First-principles data

crystal & symmetry & theory & calculated E$_{g}$ [eV] \\
\hline
trigonal B$_{3}$GaN$_{4}$ & P3m1 & DFT (r2SCAN) & 3.62 \\